First-principles data

Ga3≡N• dangling bond near the Si3N4/GaN(1-100) interface, 1.1 Å deep on the GaN side of interface 2, E_F = E_VBM(GaN), μ from H2 molecules / HISS (remark: one site in one model; not checked against measurements) / formation energy starting from the H-saturated site, charge state q = 0 2.48 eV / formation energy starting from the H-saturated site, charge state q = -1 4.51 eV